Simulation summary

an adsorbed iridium cluster of 4 atoms on clean TiN(100) (unreacted with the surface) was studied in r2SCAN+rVV10 (remark: this method missed its lab check), where its energy of the heaped or upright form less the flat-lying form equals -0.96 eV.
an Cu_2 cluster adsorbed on the α-cristobalite SiO2(101) surface at a coverage of 4.9 single silanols/nm² (unreacted with the surface) was studied in rev-vdW-DF2 (remark: the same calculation in r2SCAN+rVV10 missed its lab check; may include a change of the surface itself), where its energy of the heaped or upright form less the flat-lying form equals -0.07 eV.
a 5-atom Ag cluster on Si(111), with one CH3 on each top Si atom (unreacted with the surface) was studied in DFT-PBEsol (remark: the same calculation in r2SCAN+rVV10 missed its lab check; the program warned about an electronic state), where its energy of the heaped or upright form less the flat-lying form equals 0.00 eV.
Within DFT-PBEsol, a 5-atom indium nucleus on the surface of monolayer MoS2 (unreacted with the surface) (remark: the same calculation in r2SCAN+rVV10 missed its lab check; a larger cell may hold a lower, longer shape) is found to have an energy of the heaped or upright form less the flat-lying form of 0.07 eV.